DFT results

Crystal  Symmetry  Case  Functional  Frequency ω at which the normalized cumulative κ_L of 100 nm grains reaches 50% [cm-1]  Frequency ω at which the normalized cumulative κ_L of 100 nm grains reaches 90% [cm-1]
CrV(PO4)2F2  P-1  at 300 K  r2SCAN+U  102  337
VTaO5  P4/n, No. 85  at 300 K  DFT-r2SCAN  83  302
KAuSe2  P4/mbm  at 300 K  r2SCAN+rVV10  58  89
ZnBeTe2  I-42d  at 300 K  r2SCAN+rVV10  62  123
ReTb3O7  Amm2, No. 38  at 300 K  DFT-r2SCAN  59  210
half-Heusler IrZrSb  -  at 300 K  DFT-r2SCAN  96  160
SnCoMnTi  F-43m, No. 216  at 300 K  DFT-r2SCAN  61  155
MoO2F2  Cmcm, No. 63  at 300 K  r2SCAN+rVV10  113  680
PbFeO(BO3)  Pnma  at 300 K  r2SCAN+U  48  243
HfNi2GeO6  R3, No. 146  at 300 K  r2SCAN+U  87  215
trirutile CoSb2O6  -  at 300 K  r2SCAN+U  118  248
orthorhombic V2O5  Pmmn, No. 59  at 600 K  r2SCAN+rVV10  114  713
ordered Sr0.5Ca0.5O  I4_1/amd, No. 141  at 300 K  DFT-r2SCAN  94  256
Pt3NiCaO8  R-3m, No. 166  at 300 K  r2SCAN+U  87  227
Au2CaO4  I4_1/a, No. 88  at 600 K  DFT-r2SCAN  67  182
AcTiAsO2  Cmcm  at 300 K  DFT-r2SCAN  87  329
AlZn2AsO6  C2/c, No. 15  at 300 K  DFT-r2SCAN  79  258
vacancy-ordered double perovskite Rb2TiCl6  Fm-3m  at 300 K  r2SCAN+rVV10  39  326
Zn4OS3  P-43m, No. 215  at 300 K  DFT-r2SCAN  67  148
MgTi2VO6  R3  at 300 K  r2SCAN+U  133  257
Al2ZnS4  I-4, No. 82  at 300 K  DFT-r2SCAN  71  140
Sc4SbN3  P63/mmc  at 300 K  DFT-r2SCAN  154  275
PdNiF6  R-3, No. 148  at 300 K  r2SCAN+U  83  182
IrMgBiO6  P-31c, No. 163  at 600 K  DFT-r2SCAN  81  213